{"formula": "ruthenium", "sg": "P63/mmc", "case": "step running along [1-210] that results from misorientation towards (10-10) on the (10-11) surface, monolayer-high step on the unreconstructed (20-21) vicinal surface, 8.5 Å wide terraces with closely spaced top two planes, PBEsol minimum-energy edge termination with 8-fold coordinated Ru as its least coordinated atom", "xc": "DFT (PBEsol)", "remark": "the same calculation in r2SCAN+rVV10 missed its lab check; depends on the convention for the terraces' area, here their perpendicular projection", "step formation energy E_step per unit cell along the step [meV]": 300, "E_step per unit length [meV/Å]": 111.5}